Calculated properties

r2SCAN predicts that P on O's site in HfZrO4 (P21) (an ordered alloy, on the 2a site with 2 Zr + 1 Hf + 1 O neighbours at a mean 2.21 Å) has a P–Zr nearest-neighbour bond length for charge -1 of 2.36 angstrom and a phosphorus displacement from the lattice site in the -1 charge state of 0.58 angstrom.